First-principles data

Formula	Symmetry	System	Functional	Minimum Au–O interatomic distance in charge state -2 [angstrom]	Δr(Au) from the lattice site, q = -2 [angstrom]	Minimum Au–O interatomic distance in charge state -3 [angstrom]	Δr(Au) from the lattice site, q = -3 [angstrom]
HfZrO4	P21, monoclinic	Au_{Hf}, an ordered alloy	DD-RSH-CAM	2.08	0.23	2.00	1.02